Relaxed structures from a DFT study of HCO adsorbed on Rh(111) precovered with 3.0 PF3 per nm²

They can include metastable forms and reference structures, such as a clean host or a free molecule. Learned potentials proposed many of the starting structures, and made any amorphous part.

A slab (CF9HOP3Rh64), relaxed in rev-vdW-DF2 with the first 32 atoms held:
79
Lattice="10.7803 0 0 -5.3901 9.336 0 0 0 22.5" pbc="T T F"
Rh 0 1.556 6
Rh 2.695 1.556 6
Rh 5.39 1.556 6
Rh 8.085 1.556 6
Rh -1.347 3.89 6
Rh 1.347 3.89 6
Rh 4.043 3.89 6
Rh 6.738 3.89 6
Rh -2.695 6.224 6
Rh 0 6.224 6
Rh 2.695 6.224 6
Rh 5.39 6.224 6
Rh -4.043 8.558 6
Rh -1.348 8.558 6
Rh 1.348 8.558 6
Rh 4.043 8.558 6
Rh 1.347 0.778 8.2
Rh 4.043 0.778 8.2
Rh 6.738 0.778 8.2
Rh 9.433 0.778 8.2
Rh 0 3.112 8.2
Rh 2.695 3.112 8.2
Rh 5.39 3.112 8.2
Rh 8.085 3.112 8.2
Rh -1.347 5.446 8.2
Rh 1.347 5.446 8.2
Rh 4.043 5.446 8.2
Rh 6.738 5.446 8.2
Rh -2.695 7.78 8.2
Rh 0 7.78 8.2
Rh 2.695 7.78 8.2
Rh 5.39 7.78 8.2
Rh -0.002 0.006 10.359
Rh 2.697 0.002 10.383
Rh 5.385 0.006 10.378
Rh 1.341 2.337 10.374
Rh 4.048 2.329 10.353
Rh 6.74 2.33 10.402
Rh 9.412 2.325 10.382
Rh -0.004 4.666 10.381
Rh 2.687 4.663 10.371
Rh 5.383 4.664 10.374
Rh 8.079 4.666 10.379
Rh -1.348 7.002 10.376
Rh 1.345 7.006 10.359
Rh 4.035 6.997 10.359
Rh 6.736 7.002 10.356
Rh 2.681 9.329 10.366
Rh 0 1.556 12.52
Rh 2.684 1.554 12.524
Rh 5.355 1.573 12.52
Rh -1.353 3.904 12.523
Rh 4.029 3.892 12.522
Rh -2.71 6.234 12.521
Rh -0.007 6.223 12.527
Rh 2.693 6.211 12.51
Rh 5.369 6.247 12.523
Rh -4.083 8.56 12.523
Rh 8.089 1.588 12.582
Rh 1.357 8.532 12.63
Rh 4.038 8.543 12.628
Rh 1.342 3.889 12.706
Rh 6.717 3.919 12.707
Rh -1.352 8.554 12.693
C 2.693 8.923 14.172
O 8.061 0.833 14.512
P 1.426 3.909 14.84
P 6.641 4.028 14.843
P -1.343 8.485 14.831
H 2.702 8.191 15.008
F 6.153 5.358 15.544
F 4.879 0.209 15.646
F 2.255 2.802 15.601
F 5.721 3.026 15.635
F 2.034 5.167 15.583
F -0.816 7.192 15.573
F -2.704 8.633 15.616
F 0.098 3.793 15.677
F 7.96 3.824 15.673

A slab (CF9HOP3Rh64), relaxed in rev-vdW-DF2 with the first 32 atoms held:
79
Lattice="10.7803 0 0 -5.3901 9.336 0 0 0 22.5" pbc="T T F"
Rh 0 1.556 6
Rh 2.695 1.556 6
Rh 5.39 1.556 6
Rh 8.085 1.556 6
Rh -1.347 3.89 6
Rh 1.347 3.89 6
Rh 4.043 3.89 6
Rh 6.738 3.89 6
Rh -2.695 6.224 6
Rh 0 6.224 6
Rh 2.695 6.224 6
Rh 5.39 6.224 6
Rh -4.043 8.558 6
Rh -1.348 8.558 6
Rh 1.348 8.558 6
Rh 4.043 8.558 6
Rh 1.347 0.778 8.2
Rh 4.043 0.778 8.2
Rh 6.738 0.778 8.2
Rh 9.433 0.778 8.2
Rh 0 3.112 8.2
Rh 2.695 3.112 8.2
Rh 5.39 3.112 8.2
Rh 8.085 3.112 8.2
Rh -1.347 5.446 8.2
Rh 1.347 5.446 8.2
Rh 4.043 5.446 8.2
Rh 6.738 5.446 8.2
Rh -2.695 7.78 8.2
Rh 0 7.78 8.2
Rh 2.695 7.78 8.2
Rh 5.39 7.78 8.2
Rh 2.682 0.011 10.384
Rh 5.388 0.004 10.36
Rh 8.078 -0.001 10.374
Rh -1.352 2.341 10.355
Rh 1.342 2.33 10.375
Rh 4.032 2.328 10.375
Rh 6.727 2.342 10.382
Rh -0.011 4.686 10.378
Rh 2.7 4.673 10.357
Rh 5.389 4.668 10.378
Rh 8.077 4.671 10.374
Rh -4.042 7.014 10.358
Rh -1.37 7.014 10.367
Rh 1.328 7.001 10.375
Rh 4.042 7.012 10.377
Rh 5.38 9.331 10.373
Rh 5.378 1.537 12.526
Rh -0.031 1.573 12.519
Rh 8.07 1.562 12.521
Rh -1.339 3.878 12.514
Rh 1.339 3.898 12.519
Rh 4.026 3.906 12.518
Rh 2.696 6.217 12.517
Rh 5.38 6.233 12.525
Rh -4.075 8.573 12.514
Rh 1.334 8.567 12.52
Rh 0.035 6.202 12.59
Rh -2.72 6.252 12.621
Rh -1.362 8.557 12.619
Rh 2.681 1.57 12.719
Rh 6.734 3.899 12.692
Rh 4.024 8.567 12.708
C -1.721 7.195 14.168
O -0.632 6.589 14.505
P 2.606 1.765 14.847
P 6.779 3.914 14.831
P 4.023 8.542 14.845
H -2.352 7.556 15.005
F 3.23 3.034 15.549
F 8.942 0.481 15.644
F 1.207 1.793 15.579
F 6.258 2.652 15.623
F 8.154 4.079 15.585
F 5.97 5.013 15.626
F 3.154 7.474 15.611
F 5.381 8.299 15.617
F 3.289 0.674 15.762

A slab (CF9HOP3Rh64), relaxed in rev-vdW-DF2 with the first 32 atoms held:
79
Lattice="10.7803 0 0 -5.3901 9.336 0 0 0 22.5" pbc="T T F"
Rh 0 1.556 6
Rh 2.695 1.556 6
Rh 5.39 1.556 6
Rh 8.085 1.556 6
Rh -1.347 3.89 6
Rh 1.347 3.89 6
Rh 4.043 3.89 6
Rh 6.738 3.89 6
Rh -2.695 6.224 6
Rh 0 6.224 6
Rh 2.695 6.224 6
Rh 5.39 6.224 6
Rh -4.043 8.558 6
Rh -1.348 8.558 6
Rh 1.348 8.558 6
Rh 4.043 8.558 6
Rh 1.347 0.778 8.2
Rh 4.043 0.778 8.2
Rh 6.738 0.778 8.2
Rh 9.433 0.778 8.2
Rh 0 3.112 8.2
Rh 2.695 3.112 8.2
Rh 5.39 3.112 8.2
Rh 8.085 3.112 8.2
Rh -1.347 5.446 8.2
Rh 1.347 5.446 8.2
Rh 4.043 5.446 8.2
Rh 6.738 5.446 8.2
Rh -2.695 7.78 8.2
Rh 0 7.78 8.2
Rh 2.695 7.78 8.2
Rh 5.39 7.78 8.2
Rh 5.384 0.003 10.359
Rh 1.336 2.333 10.358
Rh 4.042 2.337 10.371
Rh 6.743 2.324 10.377
Rh 9.419 2.321 10.382
Rh 0.002 4.677 10.373
Rh 2.697 4.669 10.373
Rh 5.377 4.669 10.378
Rh 8.074 4.676 10.359
Rh -4.048 7.011 10.377
Rh -1.344 7.002 10.374
Rh 1.345 6.993 10.378
Rh 4.031 7.004 10.359
Rh -2.7 9.33 10.383
Rh 2.69 9.319 10.367
Rh 5.388 9.334 10.375
Rh -0.001 1.583 12.519
Rh 2.685 1.561 12.516
Rh 5.372 1.556 12.517
Rh -1.359 3.893 12.514
Rh 1.33 3.877 12.524
Rh 6.737 3.914 12.522
Rh -2.71 6.215 12.525
Rh 2.696 6.209 12.515
Rh 5.381 6.228 12.523
Rh -1.336 8.572 12.524
Rh 8.07 1.608 12.585
Rh 4.016 8.541 12.628
Rh 1.341 8.556 12.625
Rh 4.034 3.887 12.711
Rh -0.014 6.221 12.71
Rh -4.055 8.565 12.699
C 2.681 8.939 14.172
O 8.066 0.85 14.504
P 4.04 3.856 14.847
P -0.049 6.198 14.844
P -4.037 8.599 14.841
H 2.702 8.216 15.013
F 2.456 0.11 15.587
F 5.061 2.928 15.608
F 2.739 3.426 15.628
F -0.756 5.015 15.609
F 4.333 5.189 15.639
F 1.32 6.167 15.64
F -3.844 7.247 15.632
F -0.712 7.389 15.641
F 5.499 9.135 15.648

A slab (CF9HOP3Rh64), relaxed in rev-vdW-DF2 with the first 32 atoms held:
79
Lattice="10.7803 0 0 -5.3901 9.336 0 0 0 22.5" pbc="T T F"
Rh 0 1.556 6
Rh 2.695 1.556 6
Rh 5.39 1.556 6
Rh 8.085 1.556 6
Rh -1.347 3.89 6
Rh 1.347 3.89 6
Rh 4.043 3.89 6
Rh 6.738 3.89 6
Rh -2.695 6.224 6
Rh 0 6.224 6
Rh 2.695 6.224 6
Rh 5.39 6.224 6
Rh -4.043 8.558 6
Rh -1.348 8.558 6
Rh 1.348 8.558 6
Rh 4.043 8.558 6
Rh 1.347 0.778 8.2
Rh 4.043 0.778 8.2
Rh 6.738 0.778 8.2
Rh 9.433 0.778 8.2
Rh 0 3.112 8.2
Rh 2.695 3.112 8.2
Rh 5.39 3.112 8.2
Rh 8.085 3.112 8.2
Rh -1.347 5.446 8.2
Rh 1.347 5.446 8.2
Rh 4.043 5.446 8.2
Rh 6.738 5.446 8.2
Rh -2.695 7.78 8.2
Rh 0 7.78 8.2
Rh 2.695 7.78 8.2
Rh 5.39 7.78 8.2
Rh 2.691 0.002 10.354
Rh 5.385 0.003 10.37
Rh 8.08 0.002 10.36
Rh 10.774 0.005 10.379
Rh 1.337 2.34 10.377
Rh 4.031 2.334 10.367
Rh 6.729 2.336 10.368
Rh 9.426 2.338 10.38
Rh 0.002 4.673 10.354
Rh 2.701 4.664 10.411
Rh 5.375 4.665 10.375
Rh 8.08 4.673 10.373
Rh -1.354 7.002 10.378
Rh 1.34 7.002 10.38
Rh 4.035 7.002 10.38
Rh 6.728 7.002 10.378
Rh 2.674 1.543 12.509
Rh 8.068 1.558 12.534
Rh -1.356 3.901 12.522
Rh 1.317 3.902 12.523
Rh 6.75 3.898 12.509
Rh -0.01 6.234 12.527
Rh 5.383 6.239 12.523
Rh -4.051 8.564 12.525
Rh -1.358 8.575 12.525
Rh 1.326 8.591 12.527
Rh 4.027 8.569 12.523
Rh 4.042 3.89 12.599
Rh -0.011 1.561 12.706
Rh 5.381 1.574 12.695
Rh -2.7 6.234 12.703
Rh 2.679 6.245 12.708
C 4.957 2.208 14.462
O 4.34 3.281 14.645
P 0.006 1.566 14.841
P -2.738 6.213 14.838
P 2.64 6.29 14.844
H 5.255 1.627 15.363
F 10.138 0.361 15.631
F 1.384 1.603 15.612
F -0.705 2.735 15.629
F 7.34 5.022 15.599
F 1.939 5.115 15.629
F -1.377 6.199 15.64
F 3.999 6.305 15.643
F -3.427 7.398 15.622
F 1.941 7.49 15.596
